With r2SCAN, we obtain for tetragonal GeAs a volume of 20.4 Å^3/atom.

With PBEsol, we obtain for CdHgC₂N₄ in P3̄m1 (3:3 superlattice) a volume of 13.4 Å^3/atom.

With PBEsol, we obtain for BaBiN₃ in Pm3̄m a volume of 16.5 Å^3/atom.

With r2SCAN, we obtain for CoGaGe in Pnma a volume of 14.4 Å^3/atom.